DFT results

Calculations on InPd$_{2}$RuMg$_{3}$Ge$_{2}$ (Amm2, no. 38) with PBEsol yield an energy of formation of -0.44 eV/atom.
With r²SCAN+D3(BJ), we obtain for a sheet of Sn2Se3 (R-3m) (1 layer) an energy of formation of -0.37 eV/atom.
With MACE-MPA-0 (machine-learned potential), we obtain for Nb3Rh (Pm-3n) an energy of formation of -0.30 eV/atom.
With MACE-MPA-0 (machine-learned potential), we obtain for ZnNi$_{2}$Y (Pmma, no. 51) an energy of formation of -0.41 eV/atom.
With SCAN, we obtain for Lu$_{2}$Y$_{2}$S$_{3}$O$_{4}$ (Amm2, no. 38) (remark: doubtful: it includes the strain energy of another functional's geometry) an energy of formation of -3.19 eV/atom.
With LDA, we obtain for SrHfB2C2 (P-3m1, trigonal) (remark: doubtful: it includes the strain energy of another functional's geometry) an energy of formation of -0.34 eV/atom.
With r2SCAN, we obtain for Mg3Y2Cu2 (Cmmm) an energy of formation of -0.17 eV/atom.
With r2SCAN, we obtain for Al$_{2}$GaInB$_{2}$As$_{6}$ (Pm, no. 6) an energy of formation of -0.19 eV/atom.
With MS-PBEl, we obtain for Rb2PdSSe (Cmc21) (remark: doubtful: it includes the strain energy of another functional's geometry) an energy of formation of -0.88 eV/atom.
Calculations on an ultrathin sheet of Sn$_{3}$Ti$_{2}$SSe$_{9}$ (Cm, no. 8) (1 layer thick) with LDA (remark: doubtful: it includes the strain energy of another functional's geometry) yield an energy of formation of -0.53 eV/atom.
Calculations on Sc3CoGa3Sn2 (P-62m) with r2SCAN yield an energy of formation of -0.56 eV/atom.
With LDA, we obtain for Hf3VN4 (Pm-3m) (remark: not the ground state; doubtful: it includes the strain energy of another functional's geometry) an energy of formation of -1.93 eV/atom.